At the DD-PBE0 on HSE06 geometries level, the oxygen self-interstitial (Oᵢ) in hexagonal La₂O₃ (charge -1, spin 1/2, about C2h symmetry, nucleus: La with 7 O at 2.27 to 2.80 Å, 4.89 Å from the atom with the most spin, mean of 4 alike) (remark: this charge is never the stable one; the isotropic part lacks core polarization) shows an isotropic hyperfine constant a_iso of ¹³⁹La of 2.52 MHz and an anisotropic HF constant b of ¹³⁹La (defined by A∥ = a + 2b) of 0.61 MHz.